{"formula": "tetragonal LaBiOSe2", "sg": "P4/nmm, No. 129", "case": "(100) surface plane, thickness t = 4.1 Å", "xc": "PET-OMat-S (machine-learned potential)", "specific surface energy [J m⁻²]": 0.30}
{"formula": "orthorhombic AuCuSn2", "sg": "Imm2, No. 44", "case": "(010) surface plane, thickness t = 16.0 Å", "xc": "GGA-PBE", "specific surface energy [J m⁻²]": 0.90}
{"formula": "beta-NaFeO2-type ZnGeN2", "case": "(100) surface plane, thickness t = 5.5 Å", "xc": "PBE+D3(BJ)", "remark": "doubtful: it includes the strain energy of another functional's geometry", "specific surface energy [J m⁻²]": 1.73}
{"formula": "orthorhombic Ca2CuO3", "sg": "Immm, No. 71", "case": "(001) surface plane, thickness t = 12.0 Å", "xc": "LDA+U", "remark": "doubtful: it includes the strain energy of another functional's geometry", "specific surface energy [J m⁻²]": 1.03}